DFT results

C<sub>10</sub>H<sub>18</sub>O<sub>2</sub> (C2, no. 5)
functional: r²SCAN+rVV10
hole effective mass along a direction 20° from [101]: 9.1 m_e
hole mass along the b-axis: 26 m_e